First-principles data

According to r²SCAN+rVV10, Hf1 Se4 Sn1 (P-3m1) ((0001) plane strained biaxially by -1%) has a volume of 25.5 Å³/atom.
According to r2SCAN, Hf2Ge (I4/mcm) (+1.5% uniaxial strain along [110]) has a volume of 19.3 Å³/atom.